Calculated properties

PBEsol gives InSnRbBr5Cl (space group P1) (remark: doubtful: the cell and its end members may not have kept one structure) an energy of mixing from RbSnInCl6 and RbSnInBr6 in the P312 structure of -0.316 meV/atom.

r²SCAN+D3(BJ) predicts that ZnAl2SnO6 (space group P-3m1) has a density of 5.002 g/cm³, a mean distance to the nearest neighbour of 1.878 Å, a lattice constant a of 3.084 Å and a mean distance from the Zn site to its 6 nearest neighbours of 2.101 Å.

HSE06 gives Cu2LiY3 (space group P4/mmm) a volume of 22.7 Å³/atom.

PBEsol predicts that KLiHgSe2 (space group I-4m2) has an elastic constant C13 of 13.54 GPa, an elastic constant C33 of 41.87 GPa, an elastic constant C44 of 4.94 GPa, a Poisson's ratio (Hill average) of 0.321, a longitudinal speed of sound in a polycrystal of 2.708 km/s and a transverse speed of sound in a polycrystal of 1.390 km/s.

HSE12 gives AgCuTa (space group P4/nmm) a calculated band gap of 0.00 eV.

HISS predicts that PtRuO4 (space group Cmmm) ((001)-plane biaxial strain: -2.4%) (remark: doubtful: the run may have ended in a false, metastable or unconverged electronic or spin state) has a lowest optical phonon at the zone centre (negative if imaginary) of -748.2 cm⁻¹.

r²SCAN+D4 gives ordered AlAs0.4P0.6 (space group R3m) ((0001)-plane biaxial strain: -1.5%) a volume of 20.8 Å³/atom.

PBEsol gives LuKO2 (space group P63/mmc) an elastic Debye temperature of 385.9 K.